Computed values

Si-site Zn (Zn(Si)) in 4H-silicon carbide (hexagonal Si site, spin moment 1 μB in charge state -1 and 0 μB in charge state -2) was studied in HISS (remark: such values missed their lab check), where its relaxation energy in charge state -1, from the equilibrium geometry of charge state -2 equals 0.44 eV, its Huang–Rhys factor on the q = -1 potential energy surface, starting from the q = -2 structure equals 8.8, its effective harmonic phonon energy of the q = -1 potential energy curve in the -1/-2 configuration coordinate diagram equals 43 meV, its relaxation energy in charge state -2, from the equilibrium geometry of charge state -1 equals 0.53 eV, its Huang–Rhys factor on the q = -2 potential energy surface, starting from the q = -1 structure equals 9.3 and its effective harmonic phonon energy of the q = -2 potential energy curve in the -1/-2 configuration coordinate diagram equals 52 meV.

The complex formed by Ga on a lattice site and Ga on a lattice site (Ga(Si)–Ga(Si)) in diamond cubic silicon (#227) (spin magnetic moments of 0 and 1 μB in charge states 0 and -1, respectively) was studied in DD-r2SCAN (remark: such values missed their lab check), where its relaxation energy in charge state 0, from the equilibrium geometry of charge state -1 equals 0.19 eV, its Huang–Rhys factor on the q = 0 potential energy surface, starting from the q = -1 structure equals 13, its effective harmonic phonon energy of the q = 0 potential energy curve in the 0/-1 configuration coordinate diagram equals 15 meV, its relaxation energy in charge state -1, from the equilibrium geometry of charge state 0 equals 0.32 eV, its Huang–Rhys factor on the q = -1 potential energy surface, starting from the q = 0 structure equals 14 and its effective harmonic phonon energy of the q = -1 potential energy curve in the 0/-1 configuration coordinate diagram equals 23 meV.

The complex formed by O-site N and a missing Ga atom (N(O)–v(Ga)) in beta-gallium oxide (Ga site with 4 O neighbours at a mean 1.84 Å and O site with 3 Ga neighbours at a mean 1.87 Å, magnetic moment 1 μ_B at q = -1 and 0 μ_B at q = -2, metastable configuration at q = -2) was studied in DFT-HSE06 (remark: one charge is never the lowest (negative U); such values missed their lab check), where its relaxation energy in charge state -1, from the equilibrium geometry of charge state -2 equals 1.75 eV, its Huang–Rhys factor on the q = -1 potential energy surface, starting from the q = -2 structure equals 62, its effective harmonic phonon energy of the q = -1 potential energy curve in the -1/-2 configuration coordinate diagram equals 25 meV, its relaxation energy in charge state -2, from the equilibrium geometry of charge state -1 equals 1.59 eV, its Huang–Rhys factor on the q = -2 potential energy surface, starting from the q = -1 structure equals 48 and its effective harmonic phonon energy of the q = -2 potential energy curve in the -1/-2 configuration coordinate diagram equals 29 meV.

The complex formed by a missing O atom and a missing O atom (v(O)–v(O)) in monoclinic hafnium oxide (#14) (on O bonded to 4 Hf at 2.20 Å on average and O bonded to 4 Hf at 2.20 Å on average, magnetization 0 μB per cell at charge -2 and 1 μB per cell at charge -3) was studied in DFT-r2SCAN (remark: the spin is unsure; one charge would lose its carrier to a band; such values missed their lab check), where its relaxation energy in charge state -2, from the equilibrium geometry of charge state -3 equals 0.47 eV, its Huang–Rhys factor on the q = -2 potential energy surface, starting from the q = -3 structure equals 9.8, its effective harmonic phonon energy of the q = -2 potential energy curve in the -2/-3 configuration coordinate diagram equals 29 meV, its relaxation energy in charge state -3, from the equilibrium geometry of charge state -2 equals 0.42 eV, its Huang–Rhys factor on the q = -3 potential energy surface, starting from the q = -2 structure equals 8.5 and its effective harmonic phonon energy of the q = -3 potential energy curve in the -2/-3 configuration coordinate diagram equals 26 meV.